Simulation summary

ordered In0.4Ga0.6Sb [Imm2] / PBEsol (remark: without LO-TO splitting) / ω_max(Γ): 213 cm⁻¹
ZnCdMgO3 [Imm2] / MACE-MPA-0 (machine-learned potential) (remark: without LO-TO splitting) / ω_max(Γ): 534 cm⁻¹
MoW2N3 [P-6m2] / SevenNet-l3i5 (machine-learned potential) (remark: without LO-TO splitting) / ω_max(Γ): 580 cm⁻¹
ordered Ta0.5Nb0.5P [Cm] / PET-OMat-S (machine-learned potential) (remark: without LO-TO splitting) / ω_max(Γ): 417 cm⁻¹